Computed values

With DFT-LDA, we obtain for a nanosheet of bismuth telluride an electron affinity of 4.6 eV. Calculations on a nanosheet of boron antimonide (180°-twisted bilayer, Sb-on-Sb stacking) with SCAN yield a computed band gap of 0.0 eV. With GLLB-SC, we obtain for a sheet of PbSe (two layers, parallel, Pb over a hollow) a computed smallest direct gap of 0.651 eV. With GFN1-xTB (tight binding), we obtain for NbWSe2S2 [No. 187] (2/2 SL) a density of states within about 0.4 eV of the Fermi level of 0.573 states/eV per atom. Calculations on TaVCo6 [No. 67] (2/2 SL) with GGA-PBEsol yield a mean distance from Ta to its 12 nearest neighbours of 2.537 Å. Calculations on a nanosheet of ScSbSe2Te (parallel bilayer, Te-on-Se stacking) with HSE (remark: doubtful) yield an electron affinity of 3.8 eV. Calculations on a nanosheet of BiSbS3 (parallel bilayer, S-on-Bi stacking) with PBE+D3(BJ) (remark: doubtful) yield an electron affinity of 5.3 eV. With DFT-LDA, we obtain for a sheet of ZrS2 an ionization potential of 6.5 eV.